We ran r²SCAN+rVV10 on β-BiI (C2/m) and found that its bulk modulus is 16 GPa.